Calculated properties

Within r²SCAN, RuCrYB6 (No. 44) (non-spin-polarized) is found to have a formation energy of -0.49 eV/atom.